Q: What does DD-PBE0 on HSE06 geometries give for a Tc substitutional on Ti (Tc_Ti) in rutile TiO2 (space group P42/mnm, no. 136) (charge 0, spin 3/2, about D2h symmetry, nucleus: Ti with 6 O at 1.93 to 2.00 Å, 3.57 Å from the atom with the most spin, mean of 4 alike) (remark: not checked against measurements)?
A: The ⁴⁷Ti quadrupolar coupling constant is -18.4 MHz.